Computed values

Within ωB97X-D3(BJ), the protonolysis reaction RhF6 + CH3C(O)OH → Rh(CH3C(O)O)F5 + HF in the gas phase is found to have a length of the reacting Rh–F bond in the first reactant of 1.81 Å, a first-reactant Mayer bond order for the Rh–F bond that undergoes reaction of 0.90, an atomic charge of Rh in the first reactant from Hirshfeld population analysis of 1.05 e, a second reactant's reacting H–O bond length of 0.97 Å and a Mayer's bond order for the reacting hydrogen-oxygen bond in the second-listed reactant of 0.95.